{"compound": "TaNiAs", "space_group": "P-62m, no. 189", "method": "MS2", "remark": "doubtful: it includes the strain energy of another functional's geometry", "formation energy [eV per atom]": -0.40}
{"compound": "ordered WIn₀.₅Ga₀.₅O₄", "space_group": "Imm2, no. 44", "system": "at 3 GPa", "method": "r2SCAN-L", "density of states within about 0.4 eV of the Fermi level [states/eV per atom]": 0.451}
{"compound": "NaBO2", "space_group": "Cc", "method": "mBJ", "electron effective mass [electron masses]": 0.70}
{"compound": "LaCuN", "space_group": "P42/mmc", "method": "MACE-MPA-0 (machine-learned potential)", "lowest optical phonon at the zone centre (negative if imaginary) [cm⁻¹]": 67.12}
{"compound": "ordered Cd₀.₅Mg₀.₅Se₀.₂₅Te₀.₇₅", "space_group": "R3m, no. 160", "method": "PET-OMAD-S (machine-learned potential)", "lowest optical phonon at the zone centre (negative if imaginary) [cm⁻¹]": 23.26, "mean lattice thermal conductivity at 300 K [W/(m K)]": 4.301, "lattice thermal conductivity across the c axis at 300 K [W/(m K)]": 4.810, "mean lattice thermal conductivity at 300 K with a single isotope of each element [W/(m K)]": 4.386}
{"compound": "ordered Mg₀.₄Cd₀.₄Hg₀.₂Se₀.₂Te₀.₈", "space_group": "Cm, no. 8", "method": "r2SCAN", "calculated band gap [eV]": 1.22}
{"compound": "Hf₂Ti₂P", "space_group": "P-3m1, no. 164", "method": "HSEsol", "remark": "without LO-TO splitting", "highest zone-center phonon [cm⁻¹]": 405}
{"compound": "ordered Ti₀.₅Hf₀.₅Ga₃", "space_group": "P4/mmm, no. 123", "method": "PET-OMat-S (machine-learned potential)", "volume [Å³ per atom]": 16.7}